Simulation summary

At the r2SCAN with HSE06 band edges level, a Ni_i center in HfO2 (space group P4_2/nmc) (remark: a lower state may be missing) shows a zero phonon line (hole capture at charge +1) of 3.59 eV, a relaxation energy (hole capture at charge +1) of 1.44 eV, a mean phonon energy (hole capture at charge +1) of 47 meV, a lower bound on the Huang Rhys factor (hole capture at charge +1) of 30.6, a classical barrier to nonradiative capture (hole capture at charge +1) of 0.80 eV and an emission width at 300 K (hole capture at charge +1) of 0.72 eV.